Relaxed structures from a DFT study of N at the Σ7 (111) twist grain boundary in fcc Cu

They can include metastable forms and reference structures, such as a clean host or a free molecule. Learned potentials proposed many of the starting structures, and made any amorphous part.

A slab (Cu273N), relaxed in r2SCAN with the first 42 atoms held:
274
Lattice="10.0342 5.7932 0 -10.0342 5.7932 0 0 0 37.83" pbc="T T F"
Cu -1.196 1.985 16.758
Cu 1.238 2.7 16.771
Cu -3.12 3.577 16.845
Cu 3.57 3.576 16.845
Cu -7.377 4.401 16.824
Cu -0.688 4.401 16.824
Cu 6.002 4.401 16.824
Cu -5.055 5.263 16.818
Cu 1.634 5.263 16.818
Cu 8.324 5.262 16.818
Cu -9.389 6.02 16.764
Cu -2.7 6.02 16.764
Cu 3.989 6.02 16.764
Cu -6.956 6.858 16.823
Cu -0.267 6.858 16.823
Cu 6.422 6.858 16.823
Cu -4.541 7.778 16.758
Cu 2.148 7.778 16.758
Cu -2.107 8.493 16.771
Cu 4.583 8.493 16.771
Cu 0.225 9.37 16.845
Cu -6.488 5.548 18.933
Cu 0.201 5.548 18.933
Cu 6.891 5.547 18.933
Cu -1.233 1.346 19.019
Cu -3.642 2.269 18.954
Cu 3.047 2.269 18.954
Cu 0.613 3.101 19.006
Cu -1.733 3.868 18.957
Cu 4.956 3.868 18.957
Cu -4.057 4.72 18.957
Cu 2.633 4.72 18.957
Cu -8.827 6.426 19.011
Cu -2.138 6.426 19.011
Cu 4.552 6.426 19.011
Cu -4.577 7.139 19.019
Cu 2.112 7.139 19.019
Cu -0.297 8.062 18.954
Cu -2.732 8.894 19.006
Cu 3.957 8.894 19.006
Cu 1.612 9.661 18.957
Cu -0.712 10.513 18.957
Cu 0.217 1.639 6.511
Cu -4.084 2.467 6.511
Cu 2.606 2.467 6.512
Cu -1.695 3.294 6.512
Cu 4.995 3.295 6.511
Cu -5.995 4.122 6.512
Cu 0.695 4.122 6.512
Cu -3.606 4.949 6.511
Cu 3.084 4.949 6.512
Cu -7.906 5.777 6.512
Cu -1.217 5.777 6.512
Cu 5.473 5.777 6.512
Cu -5.517 6.605 6.512
Cu 1.172 6.605 6.512
Cu 7.861 6.605 6.512
Cu -3.128 7.432 6.51
Cu 3.562 7.432 6.51
Cu -0.739 8.26 6.512
Cu 1.65 9.088 6.512
Cu -2.65 9.916 6.512
Cu -0.261 10.743 6.512
Cu -0.739 0.534 8.553
Cu 1.65 1.361 8.553
Cu -2.651 2.189 8.555
Cu -0.262 3.016 8.553
Cu -4.561 3.845 8.555
Cu 2.128 3.845 8.555
Cu -2.173 4.671 8.555
Cu 4.517 4.671 8.555
Cu -6.473 5.499 8.555
Cu 0.216 5.5 8.555
Cu 6.906 5.499 8.555
Cu -4.084 6.327 8.553
Cu 2.606 6.327 8.553
Cu -1.695 7.155 8.553
Cu 4.994 7.155 8.553
Cu -5.996 7.982 8.555
Cu 0.694 7.982 8.555
Cu -3.606 8.81 8.553
Cu 3.083 8.81 8.553
Cu -1.217 9.638 8.554
Cu 1.172 10.464 8.554
Cu -1.216 1.911 10.609
Cu 1.175 2.74 10.609
Cu -3.126 3.566 10.613
Cu 3.563 3.567 10.613
Cu -7.426 4.393 10.611
Cu -0.737 4.393 10.611
Cu 5.953 4.393 10.611
Cu -5.036 5.223 10.611
Cu 1.653 5.223 10.611
Cu 8.342 5.223 10.611
Cu -9.337 6.049 10.609
Cu -2.648 6.049 10.609
Cu 4.041 6.049 10.609
Cu -6.95 6.877 10.611
Cu -0.261 6.877 10.611
Cu 6.428 6.877 10.611
Cu -4.56 7.704 10.609
Cu 2.129 7.704 10.609
Cu -2.17 8.533 10.609
Cu 4.519 8.533 10.609
Cu 0.218 9.36 10.613
Cu 0.221 1.64 12.667
Cu -4.082 2.47 12.677
Cu 2.608 2.47 12.677
Cu -1.69 3.293 12.676
Cu 4.999 3.293 12.676
Cu -5.986 4.126 12.673
Cu 0.704 4.126 12.673
Cu -3.598 4.951 12.677
Cu 3.091 4.951 12.677
Cu -7.902 5.774 12.673
Cu -1.212 5.774 12.673
Cu 5.477 5.774 12.674
Cu -5.517 6.609 12.673
Cu 1.173 6.609 12.673
Cu 7.862 6.609 12.673
Cu -3.123 7.434 12.667
Cu 3.566 7.434 12.667
Cu -0.737 8.263 12.677
Cu 1.655 9.086 12.676
Cu -2.641 9.92 12.673
Cu -0.254 10.745 12.677
Cu -0.742 0.544 14.724
Cu 1.656 1.351 14.726
Cu -2.657 2.195 14.746
Cu -0.24 3.026 14.724
Cu -4.546 3.859 14.748
Cu 2.143 3.859 14.749
Cu -2.158 4.66 14.746
Cu 4.531 4.66 14.746
Cu -6.466 5.505 14.738
Cu 0.223 5.504 14.738
Cu 6.913 5.504 14.738
Cu -4.086 6.338 14.724
Cu 2.603 6.337 14.724
Cu -1.689 7.145 14.727
Cu 5.001 7.144 14.726
Cu -6.002 7.988 14.746
Cu 0.687 7.988 14.746
Cu -3.584 8.82 14.725
Cu 3.105 8.82 14.725
Cu -1.201 9.652 14.748
Cu 1.187 10.453 14.746
Cu -0.769 2.779 21.049
Cu -3.148 3.612 21.04
Cu 3.543 3.611 21.041
Cu -5.53 4.456 21.032
Cu 1.16 4.454 21.033
Cu -7.916 5.259 21.029
Cu -1.228 5.258 21.03
Cu 5.461 5.258 21.03
Cu -6.029 6.922 21.034
Cu 0.66 6.92 21.036
Cu 7.348 6.921 21.031
Cu 0.199 9.403 21.039
Cu -2.185 10.247 21.029
Cu -0.267 0.296 21.053
Cu 1.629 1.973 21.053
Cu -3.612 6.09 21.054
Cu 3.077 6.089 21.057
Cu -1.716 7.765 21.053
Cu 4.972 7.767 21.052
Cu -4.113 8.572 21.053
Cu 2.576 8.572 21.054
Cu 0.194 1.678 23.108
Cu -2.201 2.503 23.102
Cu -4.586 3.339 23.108
Cu 2.11 3.337 23.109
Cu -6.969 4.16 23.104
Cu -0.283 4.159 23.101
Cu 6.411 4.159 23.103
Cu -2.67 4.985 23.107
Cu 4.024 4.983 23.11
Cu -5.06 5.819 23.107
Cu 1.628 5.815 23.11
Cu 8.317 5.817 23.1
Cu -7.448 6.643 23.106
Cu -0.765 6.639 23.107
Cu 5.924 6.642 23.101
Cu -3.15 7.469 23.116
Cu 3.538 7.47 23.116
Cu -5.539 8.296 23.111
Cu 1.147 8.293 23.11
Cu -1.238 9.129 23.105
Cu 0.68 10.777 23.103
Cu -1.246 1.402 25.16
Cu -3.638 2.228 25.17
Cu 3.069 2.228 25.176
Cu 0.673 3.058 25.162
Cu -1.727 3.88 25.171
Cu 4.978 3.881 25.178
Cu -4.111 4.708 25.18
Cu 2.588 4.71 25.178
Cu -6.493 5.534 25.175
Cu 0.187 5.533 25.173
Cu 6.88 5.538 25.166
Cu -8.885 6.366 25.161
Cu -2.2 6.36 25.18
Cu 4.493 6.363 25.177
Cu -4.583 7.189 25.182
Cu 2.102 7.188 25.179
Cu -0.288 8.016 25.172
Cu -2.67 8.846 25.173
Cu 4.013 8.846 25.178
Cu 1.627 9.671 25.17
Cu -0.761 10.504 25.163
Cu -0.294 0.303 27.215
Cu 1.639 1.957 27.217
Cu -0.761 2.779 27.213
Cu 1.151 4.431 27.23
Cu -1.258 5.25 27.247
Cu -7.94 5.265 27.225
Cu 5.448 5.257 27.246
Cu -6.009 6.905 27.248
Cu 0.658 6.907 27.24
Cu 7.35 6.916 27.224
Cu -1.726 7.732 27.241
Cu 4.958 7.731 27.247
Cu -4.104 8.56 27.242
Cu 2.57 8.565 27.241
Cu 0.183 9.396 27.23
Cu -2.2 10.224 27.228
Cu -3.166 3.595 27.251
Cu 3.554 3.611 27.254
Cu -5.551 4.421 27.257
Cu -3.639 6.071 27.257
Cu 3.058 6.083 27.251
Cu 0.232 1.687 29.251
Cu -2.161 2.482 29.268
Cu -4.608 3.278 29.314
Cu 2.135 3.345 29.286
Cu -0.272 4.15 29.275
Cu 6.4 4.132 29.288
Cu -7.025 4.167 29.284
Cu -2.708 4.934 29.341
Cu 4.038 5.027 29.348
Cu -5.057 5.757 29.343
Cu 1.619 5.805 29.29
Cu 8.306 5.811 29.278
Cu -0.786 6.613 29.302
Cu 5.936 6.628 29.302
Cu -7.44 6.65 29.277
Cu -3.16 7.429 29.302
Cu 3.509 7.47 29.313
Cu -5.526 8.282 29.305
Cu 1.116 8.291 29.29
Cu -1.261 9.107 29.291
Cu 0.634 10.799 29.266
Cu -1.077 1.337 31.292
Cu 3.083 2.247 31.335
Cu 0.736 3.063 31.322
Cu -1.631 3.853 31.323
Cu 4.968 3.903 31.344
Cu 2.62 4.759 31.343
Cu 0.182 5.515 31.336
Cu 6.899 5.454 31.316
Cu -6.534 5.575 31.329
Cu -8.842 6.361 31.318
Cu 1.997 7.174 31.326
Cu -0.368 7.973 31.341
Cu -2.713 8.789 31.338
Cu 1.447 9.698 31.308
Cu -0.821 10.47 31.331
Cu -3.289 2.078 31.391
Cu -2.257 6.277 31.351
Cu -4.594 7.129 31.35
Cu 3.656 8.949 31.404
Cu -4.182 4.463 31.501
Cu 4.556 6.58 31.471
N 5.201 8.403 32.114
